Calculated properties

- monoclinic hafnium dioxide, Li_i-N_O complex, defect charge +1, S = 1/2, O position (3 × Hf, d_avg = 2.08 Å), ~C1 point symmetry: HSE06 (remark: this charge is never the stable one) combined contribution of all hafnium atoms to the net spin magnetisation 0.00 electrons, combined contribution of all lithium atoms to the net spin magnetisation 0.00 electrons, combined contribution of all nitrogen atoms to the net spin magnetisation 0.84 electrons, combined contribution of all oxygen atoms to the net spin magnetisation 0.15 electrons
- w-aluminium nitride, H_i-Ti_Al complex, charge +1, spin 1/2, about Cs symmetry, nucleus: Ti with 4 N at 1.94 to 2.14 Å, part of the defect and with the most spin: HSE06 (remark: this charge is never the stable one) integrated spin magnetization in the atom's Voronoi volume 0.884 electrons, N_s↑ − N_s↓ in the atom's PAW sphere 0.006 electrons, p-projected spin magnetization within the atom's PAW sphere 0.006 electrons, d-projected spin magnetization within the atom's PAW sphere 0.833 electrons
- pristine In0.5Ga0.5As(110), surface Ga atom (bonded to 3 As, and to O of the adsorbate; 0.6 Å below the adsorbate-free surface's top heavy atom) beside intact adsorbed RuO4, coverage = 0.69/nm2: HSE06 ΔSCF on r²SCAN+rVV10 geometries (remark: its lab check passed, but had no case like this; the alloy is an ordered stand-in; its calibration, in a metal, may not carry over; a bond of the surface opens) Ga 2p3/2 binding energy (referenced to the vacuum level of the adsorbate-free surface, calibrated to one measured line) 1121.76 eV
- gaseous Ti(NHMe)(OMe)3, name: trimethoxo(methylamido)titanium: G0W0@ωB97X-D3(BJ)//ωB97X-D3(BJ) (remark: not checked against measurements) ionization energy of occupied level 19, counted from the highest, degenerate levels grouped 29.9 eV